DFT results

breakdown of H2 already adsorbed on mixed aluminum/scandium-terminated Al3Sc(111) into 2 adsorbed hydrogen atoms by optB88-vdW//rev-vdW-DF2 (remark: not checked against measurements) -> reaction energy at infinite separation of the adsorbed species -0.60 eV
wurtzite AlN doped with 16.7% Gd on the cation sites, (0001) film, -3% biaxial strain, one Al40Gd8N48 SQS by r²SCAN+rVV10 -> effective coordination number (ECN) of Al 4.0, d_mean(Al), bond length 1.883 Å, effective coordination number (ECN) of Gd 4.0, d_mean(Gd), bond length 2.210 Å, effective coordination number (ECN) of N 3.6, d_mean(N), bond length 1.898 Å
the reaction H2O2* + Cl* → OOH* + HCl* on Rh(111) by harmonic transition-state theory on r²SCAN+rVV10//rev-vdW-DF2 (remark: the same calculation in rev-vdW-DF2 missed its lab check on barriers; a bond is so stretched that an adsorbate may be little more than its pieces; only an estimate, as no saddle converged; the slab's lower magnetic state isn't used) -> log10 of the reverse rate coefficient in s⁻¹ per surface site at 300 °C, for unit coverages of the reacting species 12.8
ZnTe, (N_Te–H_i) defect complex, charge 0, C3v symmetry, local vibrational mode: the highest of 5, mainly a stretch of N-H by HSE06 at r²SCAN's lattice -> harmonic mode frequency ω (64-site supercell, Brillouin zone sampled at one point) 3433 cm⁻¹
gas-phase reaction Ca(allyl)2 → Ca(allyl) + allyl by a collision-limit estimate on ωB97M-V//PBE0-D3(BJ) (remark: not checked against measurements) -> maximum possible log10 k∞ at 200 °C, k∞ in s⁻¹ -9.7, maximum possible log10 k∞ at 300 °C, k∞ in s⁻¹ -4.7, maximum possible log10 k∞ at 400 °C, k∞ in s⁻¹ -1.2
H2O on GaAs(100) (2×2) with As dimers each bearing a single H, not dissociated, surface concentration 0.78E14 cm-2 by r²SCAN+rVV10 (remark: not checked against measurements) -> adsorption energy (negative if bound) -0.36 eV
CoAl [Pm-3m], O trapped at a vacancy of Al, O next to 1 Co and 4 Al, one Co atom moved from its own site to a site of Al by DFT (r2SCAN) (remark: run without spin, though r2SCAN would give the crystal moments) -> energy quantum of the softest of the three localised oxygen vibrations with the host held fixed 44 meV, O vibrational energy ħω (middle of three modes, frozen host lattice) 50 meV, energy of the highest of the three local vibrational modes of O in a frozen host lattice 61 meV
elementary step *SiH3Cl → *SiH3 + *Cl on the Ni/Si-terminated (010) facet of NiSi in the cell setting with b < a < c by optB88-vdW//rev-vdW-DF2 (remark: the same calculation in rev-vdW-DF2 missed its lab check) -> intrinsic activation energy of the surface step, from the adsorbed reactant 0.27 eV, apparent activation barrier, referenced to the gas-phase reactant -0.57 eV
Si–Si bond rupture in aqueous medium with HF2⁻ as the etching species (silicon represented by the cluster SiH(OH)2–SiH3), associative pathway, 3 additional explicit waters, etchant concentration 1 mol/L by DLPNO-CCSD(T)/CBS//B3LYP-D4 plus ωB97M-V/SMD solvation (remark: this method missed its lab check; the change with temperature is unreliable) -> log₁₀(k_TST/s⁻¹) per bond (80 °C, [etchant] = 1 M) 2.8
an adlayer of NH3 on Si-terminated MnP-type RhSi(011) (axes b < a < c), 1.58 nm² cell by harmonic free energies on optB88-vdW//rev-vdW-DF2 (remark: not checked against measurements; rough, and ignores reactions) -> equilibrium coverage at 200 °C and 10 Pa NH3 0.0 per nm², equilibrium coverage at 300 °C and 10 Pa NH3 0.0 per nm², equilibrium coverage at 400 °C and 10 Pa NH3 0.0 per nm²
the gas-phase dissociation iPr-fmd → (CH3)2CHNCNCH(CH3)2 + H, parent molecule: the neutral radical of the N,N'-diisopropylformamidinato ligand by r²SCAN-D4//ωB97X-D3(BJ) (remark: not checked against measurements) -> bond dissociation energy (BDE) at 0 K 1.49 eV
amorphous In-Ga-Zn oxide (In:Ga:Zn = 1:2:1), Ga atom (bonded to 4 O; 3.90 Å from the defect) at an O vacancy (charge +2; the missing O was bonded to 2 Ga and 1 Zn; nearest metals Zn at 2.2 Å, Ga at 2.3 Å, Ga at 2.6 Å, Zn at 3.3 Å and Zn at 3.5 Å) by HSE06 on r²SCAN geometries (remark: such values missed their lab check; a learned potential made the glass; the sign means little, as η is near 1) -> ⁷¹Ga quadrupole coupling constant (C_Q) -14.0 MHz
a stack of La-doped HfO2/SiO2 on Si(001), interface 3, the second interface of SiO2 with HfO2 by HISS (remark: one small model of the interface; the same calculation in HSE06 missed its lab check) -> valence band offset, VBM of amorphous SiO2 minus VBM of amorphous HfO2 -1.07 eV, height of the amorphous HfO2 conduction band edge above that of amorphous SiO2 -1.11 eV
Al(CH3)2F(ads) → Al(CH3)2(ads) + F(ads) on NiAl(110) with mixed Al/Ni termination by r²SCAN+rVV10//rev-vdW-DF2 (remark: the same calculation in rev-vdW-DF2 missed its lab check; the top lies below the separated reactants or products) -> intrinsic activation energy of the surface step, from the adsorbed reactant 0.59 eV, apparent activation barrier, referenced to the gas-phase reactant -0.89 eV
β-Si3N4(0001) with 6.0 NH2 and 6.0 NH per nm², band of the symmetric N-H stretch of weakly hydrogen-bonded NH2 bonded to Si (the higher in wavenumber of 2 such; 3 modes per cell) at the reacting site after the step N-H* + MoCl5 → N-MoCl4* + HCl, 1.5 nm² cell by r²SCAN+rVV10 (remark: such values missed their lab check in r2SCAN+rVV10; the product may have lower forms; rough for a hydrogen-bonded group) -> anharmonic vibrational frequency in the Morse approximation 3355 cm⁻¹
Si, (Pt_Si–Na_i) defect complex, net magnetization 1 μB (q = 0), 0 μB (q = -1) by HSE06 + one-dimensional multiphonon theory (remark: the spin is unsure; such values missed their lab check badly, and real capture can be far faster) -> direct MPE electron capture cross section at room temperature (initial charge 0) 1.2e-15 cm², direct MPE electron capture cross section at 150 K (initial charge 0) 9.7e-16 cm², direct MPE electron capture cross section at 450 K (initial charge 0) 1.3e-15 cm², Cn (300 K, direct multiphonon capture, defect charge q = 0 before capture) 2.6e-08 cm³/s, apparent activation energy for thermally activated electron capture, from σn(T) near 300 K, capture at charge 0 0.00 eV
Na–Pb pair (neutral atoms, isolated), lowest-energy electronic solution found, vs. two non-interacting atoms by scalar-relativistic Hartree-Fock (remark: not checked against measurements; lacks spin-orbit coupling, which matters here) -> V(r = 2.6 Å) -0.450 eV
InGaZnO4 [P2/m, monoclinic], (Li_Zn–V_O) defect complex, Ga and Zn ordered in rows, charge 0, spin 1/2, on the O site with 3 In and 1 Zn at a mean 2.12 Å, about Cs symmetry, nucleus: O with 1 Ga at 1.98 Å and 3 In at 2.19 to 2.23 Å, 2.19 Å from the atom with the most spin, mean of 2 alike by PBEsol on HSE06 geometries (remark: this charge is never the stable one) -> isotropic hyperfine parameter a for ¹⁷O -69.3 MHz, electron–nuclear dipolar coupling constant T for ¹⁷O (A∥ = A_iso + 2T) -7.87 MHz, oxygen-17 quadrupole coupling constant (QCC) -1.84 MHz, atomic spin population (Voronoi partitioning) 0.060 electrons
gas-phase reaction GaH(NMe2)2 → Ga(NMe2)2 + H by a collision-limit estimate on ωB97M-V//PBE0-D3(BJ) (remark: not checked against measurements) -> maximum possible log10 k∞ at 200 °C, k∞ in s⁻¹ -21.3, maximum possible log10 k∞ at 300 °C, k∞ in s⁻¹ -14.6, maximum possible log10 k∞ at 400 °C, k∞ in s⁻¹ -10.0
TiB2 [P6/mmm, hexagonal], point defect W_Ti by DFT (r2SCAN) (remark: not checked against measurements; may not be converged with the cell's size) -> heat of solution of tungsten (references: bulk W and bulk Ti) 2.27 eV
clean alpha-Al2O3 (0001), ordered monolayer of the phosphonic acid C4H11O3P (R-PO(OH)2 → RPO3H* + H*, R = butyl, H* on a surface anion), coverage 5.11 molecules nm⁻², 1 per surface cell by rev-vdW-DF2 (remark: this kind of calculation missed its lab check; such changes were mostly too negative; protons moved, so the layer isn't quite the equation's product; includes a rearrangement of the surface) -> work function shift ΔΦ on coating (vacuum-level step, excluding band bending) -0.18 eV
gaseous C7F8, name: octafluorotoluene by binary-encounter-Bethe (BEB) theory on Hartree-Fock orbitals with an ωB97M-V threshold (remark: not checked against measurements) -> 12 eV total electron ionisation (EI) cross-section 0.274 Å², 15 eV total electron ionisation (EI) cross-section 0.840 Å², 20 eV total electron ionisation (EI) cross-section 2.12 Å², 30 eV total electron ionisation (EI) cross-section 6.66 Å², 50 eV total electron ionisation (EI) cross-section 12.5 Å², 70 eV total electron ionisation (EI) cross-section 15.2 Å²
amorphous InZnO_x (In/Zn = 1/3), In atom (bonded to 6 O at 2.18 to 2.31 Å), defect-free quenched configuration #1 by DFT (r2SCAN) (remark: such values missed their lab check, which had only other elements; a learned potential made the glass) -> ¹¹⁵In quadrupolar coupling constant C_Q 130 MHz, ηQ 0.53
bare Cu(111), reaction Ru(tmm)(CO)3 → Ru(tmm)(CO)2* + CO* (Ru(tmm)(CO)3 = tricarbonyl(trimethylenemethane)ruthenium) at a full inhibitor layer of 1-hexyne (bound by BuCCH → C6H9* + ½ H2; 6.1 per nm²), 1.48 nm² cell, gas at 10 Pa by transition-state theory on r²SCAN+rVV10 (remark: not checked against measurements; a surface atom is drawn up, over an unknown barrier; from a constrained structure, not a true saddle; its electronic state is in doubt; the final products' energy is unknown; with estimated vibrations) -> common logarithm of the net per-site reaction rate in s⁻¹ at 150 °C, competition from other reactions ignored -39.3, common logarithm of the net per-site reaction rate in s⁻¹ at 250 °C, competition from other reactions ignored -31.9, common logarithm of the net per-site reaction rate in s⁻¹ at 350 °C, competition from other reactions ignored -26.9